First-principles data

## Ga2S2Te (space group I4_1md), point defect Ge(S), 1 out of 16
r²SCAN results
calculated largest gap near E_F: 1.918 eV
calculated ε(lowest unoccupied) − ε(highest occupied): 1.918 eV

## MgPtO3 (space group R3c), point defect In(Mg), 1 out of 8
HSE06 results
remark: doubtful: the moment doesn't fit the electron count, so bands are partly filled on this k-mesh
calculated largest gap near E_F: 2.394 eV
calculated ε(lowest unoccupied) − ε(highest occupied): 0.000 eV
net magnetic moment of the simulation cell (spin only): 0.713 μB
maximum spin magnetic moment on a single atom: 0.129 μB

## melilite-type Sr2ZnSi2O7, point defect Bi(Si), 1 out of 8
HSE06 results
calculated largest gap near E_F: 2.513 eV
calculated ε(lowest unoccupied) − ε(highest occupied): 2.088 eV
net magnetic moment of the simulation cell (spin only): 1 μB
maximum spin magnetic moment on a single atom: 0.389 μB

## BaYSe2F (space group P4/mmm), point defect In(Y), 1 out of 8
DD-RSH-CAM results
calculated largest gap near E_F: 2.893 eV
calculated ε(lowest unoccupied) − ε(highest occupied): 2.893 eV